We ran RPBE on the fcc Rh Σ11 (113)[1-10] symmetric tilt GB with S at the boundary (solute coverage 1.19 atoms/nm²) (remark: the same calculation in r2SCAN missed its lab check) and found that its E_seg at the most stable site (reference: most stable site in bulk Rh, negative = bound) is -0.64 eV. When the gas-phase reaction Sc(NEtMe)3 → ScH(NEtMe)2 + MeN=CHMe is calculated with transition-state theory on PBE0-D3(BJ) (remark: not checked against measurements; the saddle lies below the separated products), the log10 of the first-order rate coefficient at the high-pressure limit, in s⁻¹, at 200 °C is -0.9, the log10 of the first-order rate coefficient at the high-pressure limit, in s⁻¹, at 300 °C is 2.8 and the log10 of the first-order rate coefficient at the high-pressure limit, in s⁻¹, at 400 °C is 5.4. When cubic rocksalt (B1) AlN with magnesium and silicon substituting 12.5% and 12.5% of the cations, respectively (cell and ions relaxed to zero stress, single Al36Mg6Si6N48 SQS cell) is calculated with GGA-PBEsol (remark: the same calculation in HSE06 missed its lab check), the calculated Eg (counting any defect levels) is 3.6 eV. We ran HSE06 on r2SCAN geometries on an In atom (bonded to 5 O at 2.07 to 2.31 Å) in amorphous In-Ga-Zn oxide (In:Ga:Zn = 2:1:1) (defect-free, quenched sample 2) (remark: such values missed their lab check, which had only other elements; a learned potential made the glass) and found that its ¹¹⁵In NQCC (C_Q) is 223 MHz. We ran r2SCAN with semicore states on an O atom (bonded to 3 In at 2.01 to 2.11 Å) in amorphous oxide of In and Ga in the atomic ratio 3:1 (pristine, quenched model 2) (remark: such values missed their lab check; a learned potential made the glass; the sign means little, as η is near 1) and found that its oxygen-17 quadrupolar coupling C_Q is 4.36 MHz. We ran r²SCAN on the N_O defect in a-In-Ga-Zn-O with a cation ratio of In:Ga:Zn = 1:1:4 (charge -1, as a nitride ion, with N bonded to Ga at 1.84 Å, Ga at 1.85 Å, Zn at 1.94 Å, Zn at 2.09 Å) (remark: a learned potential made the glass) and found that its highest harmonic LVM wavenumber of the defect in a rigid host is 768 1/cm and its QTAIM charge of that N atom is -1.62 e. We ran PBEsol + Boltzmann transport with a constant mean free path on HfB12 (space group Fm-3m) (r2SCAN structure) (remark: not checked against measurements) and found that its transverse Lorentz-force magnetoresistance Δρ/ρ (mean over three axes, B × MFP = 100 T nm) is 0.28 %, its transverse Lorentz-force magnetoresistance Δρ/ρ (mean over three axes, B × MFP = 1000 T nm) is 12 %, its longitudinal orbital magnetoresistance Δρ/ρ at Bℓ = 100 T nm, averaged over three axes is 0.13 % and its longitudinal orbital magnetoresistance Δρ/ρ at Bℓ = 1000 T nm, averaged over three axes is 5.2 %. We ran r2SCAN-D4/SMD//B3LYP-D4 on Si–N bond scission by HF in water for the SiH3–NHSiH3 cluster model of H-rich SiN_x or polysilazane (3 extra explicit H2O, [etchant] = 1 M, associative pathway) (remark: this method missed its lab check; ωB97M-V's Si-N barriers are far below those from measured etch rates) and found that its maximum Gibbs energy rise from the reactants or any minimum to a later transition state at 25 °C is 57.5 kJ/mol and its log10 k (Eyring, per bond, k in s⁻¹, 25 °C, 1 M etchant) is 2.7.